Computed values

| compound | symmetry | method | remark | electron band mass [m_0] |
|---|---|---|---|---|
| Li2GeO3 | Imm2 | HSE06 | - | 0.47 |
| Al5AsSb4 | Imm2 | MS-PBEl | - | 0.38 |
| CsRb2Au3As2 | R-3m | PBEsol | - | 0.27 |
| MgHgGa2Al2S6Se2 | P1 | LAK | - | 0.26 |
| Sc2S2Te | Immm | r²SCAN+SOC | - | 0.76 |
| CsScS2 | P63/mmc | SOGGA | - | 0.54 |
| Sr2La2CoTe2O12 | R-3 | r2SCAN | - | 5.67 |
| Tl4InI5 | Immm | PBEsol | doubtful | 0.27 |